First-principles data

According to ωB97X-D3(BJ), gaseous SeCl(NiPr2)⁻ (doublet, in loosely held pieces, anion of: chloro(diisopropylamido)selenium) has a Hirshfeld charge on the Se atom of -0.13 e, a Hirshfeld charge on the Cl atom of -0.74 e, a Hirshfeld spin population on the Se atom of 0.56 and a Hirshfeld spin population on the Cl atom of 0.00. At the ωB97X-D3(BJ) level, gaseous SePhCl⁺ (doublet, cation of: chloro(phenyl)selenium) shows a Hirshfeld charge on the Se atom of 0.47 e, a Hirshfeld charge on the phenyl ligand of 0.44 e, a Hirshfeld charge on the Cl atom of 0.09 e, a Hirshfeld spin population on the Se atom of 0.52, a Hirshfeld spin population on the phenyl ligand of 0.39 and a Hirshfeld spin population on the Cl atom of 0.09.